First-principles data

α-cristobalite SiO2(101) with 4.9 single silanols per nm², surface O atom (bonded to Si, and to Ni of the adsorbate; level with the adsorbate-free surface's top heavy atom) beside the adsorbed product of the step O-Ni(C5H5)* + HCOOH → O-Ni(O2CH)* + CpH (earlier: NiCp2 binds at O-H and loses Cp as CpH), coverage 0.61 per nm² by r2SCAN+rVV10 (remark: the product may have lower forms) => oxygen–silicon bond length 1.59 Å, substrate–adsorbate bond distance d(O–Ni) 1.80 Å